Task: estimate the DD-PBE0 on HSE06 geometries result for the point defect W_{Hf} in orthorhombic hafnia (space group Pca21, no. 29) (charge -1, spin 3/2, about C1 symmetry, nucleus: O with 2 Hf at 2.01 to 2.11 Å and 1 W at 2.07 Å, 2.07 Å from the atom with the most spin) (remark: the electron may be partly the host's own).
Answer: isotropic hyperfine interaction with the oxygen-17 nucleus -1.94 MHz, electron–nuclear dipolar coupling constant T for ¹⁷O (A∥ = A_iso + 2T) 2.21 MHz and integrated spin magnetization in the atom's Voronoi volume 0.113 electrons